First-principles data

Within r2SCAN meta-GGA, B1 Mg8 Rh4 in Fd-3m is found to have a NN Rh–B separation of 2.01 Å, a NN Mg–B separation of 2.63 Å and a NN Mg–Rh separation of 2.71 Å.
In8 La2 Rh1 in P4/mmm was studied in r2SCAN meta-GGA, where its NN Rh–In separation equals 2.78 Å, its minimum In–In interatomic distance equals 2.93 Å and its NN La–In separation equals 3.32 Å.
Tl2U2S5 in Cmce was studied in r2SCAN+rVV10, where its NN U–S separation equals 2.69 Å and its NN Tl–S separation equals 3.14 Å.
Within r2SCAN meta-GGA, Al6 Au2 Pd1 in Immm is found to have a NN Pd–Al separation of 2.54 Å and a NN Au–Al separation of 2.60 Å.
K2Cr3Cl2F6 in P21/c was studied in r2SCAN+U, where its NN Cr–F separation equals 1.98 Å, its NN K–F separation equals 2.58 Å and its NN Cr–Cl separation equals 2.83 Å.
Within r2SCAN meta-GGA, HfZrPd3 in C2/m is found to have a NN Hf–Pd separation of 2.70 Å and a NN Zr–Pd separation of 2.75 Å.
Ga1 In1 Pd1 Zn1 in Cm was studied in r2SCAN meta-GGA, where its NN Pd–Zn separation equals 2.63 Å, its NN Pd–Ga separation equals 2.66 Å and its NN Zn–In separation equals 2.67 Å.
Within r2SCAN+U, Co2 Lu2 O7 in I41/a is found to have a NN Co–O separation of 1.87 Å and a NN Lu–O separation of 2.10 Å.
Cl6 Nb1 Rb2 in Fm-3m was studied in r2SCAN+rVV10, where its NN Nb–Cl separation equals 2.42 Å and its NN Rb–Cl separation equals 3.52 Å.
Sr2FePaO6 in Fm-3m was studied in r2SCAN+U, where its NN Fe–O separation equals 2.01 Å, its NN Pa–O separation equals 2.15 Å and its NN Sr–O separation equals 2.94 Å.
Within r2SCAN+rVV10, Bi1 Sb2 Sn2 in R-3m is found to have a NN Sn–Sb separation of 3.01 Å and a NN Bi–Sb separation of 3.17 Å.
Within r2SCAN meta-GGA, As4 Hf2 Ni2 Rh2 Zr1 in Pm is found to have a NN Ni–As separation of 2.33 Å, a NN Rh–As separation of 2.45 Å, a NN Hf–As separation of 2.61 Å and a NN Zr–As separation of 2.76 Å.
Within r2SCAN+rVV10, Na1 O4 Pb1 V1 in P21/m is found to have a NN V–O separation of 1.69 Å, a NN Pb–O separation of 2.31 Å and a NN Na–O separation of 2.35 Å.
MgPtIn in F-43m was studied in r2SCAN meta-GGA, where its NN Mg–Pt separation equals 2.74 Å and its NN Pt–In separation equals 2.74 Å.
Ac1 As2 K3 S8 in C2/c was studied in r2SCAN+rVV10, where its NN As–S separation equals 2.13 Å, its NN Ac–S separation equals 3.00 Å and its NN K–S separation equals 3.14 Å.
Ir1 Pd4 Sc5 in P4/mmm was studied in r2SCAN meta-GGA, where its NN Sc–Ir separation equals 2.80 Å and its NN Sc–Pd separation equals 2.84 Å.
Fe1 Ni1 in C2/m was studied in r2SCAN meta-GGA, where its NN Fe–Ni separation equals 2.44 Å.
Within r2SCAN meta-GGA, Au1 Ga2 Sc1 in P4/mmm is found to have a NN Au–Ga separation of 2.90 Å and a NN Sc–Ga separation of 2.90 Å.
Within r2SCAN+U+rVV10, Cl6 Cs2 Cu1 Ni1 in I4/mmm is found to have a NN Ni–Cl separation of 2.28 Å, a NN Cu–Cl separation of 2.31 Å and a NN Cs–Cl separation of 3.45 Å.
Within r2SCAN+U, O10 Rb4 U3 in Cmmm is found to have a NN U–O separation of 1.95 Å and a NN Rb–O separation of 2.87 Å.
Ba1 Cl8 Cs4 K3 in R-3m was studied in r2SCAN+rVV10, where its NN Ba–Cl separation equals 3.11 Å, its NN K–Cl separation equals 3.14 Å and its NN Cs–Cl separation equals 3.46 Å.
Se2 Ta2 Te4 W1 in P3m1 was studied in r2SCAN+rVV10, where its NN W–Se separation equals 2.59 Å and its NN Ta–Te separation equals 2.77 Å.
Within r2SCAN meta-GGA, B1 Ca1 Ga2 Ni2 in P4/mmm is found to have a NN Ni–B separation of 1.98 Å, a NN Ni–Ga separation of 2.45 Å and a NN Ca–B separation of 2.75 Å.
K4 Li1 O8 Pu3 in R-3m was studied in r2SCAN meta-GGA, where its NN Pu–O separation equals 2.27 Å, its NN Li–O separation equals 2.45 Å and its NN K–O separation equals 2.69 Å.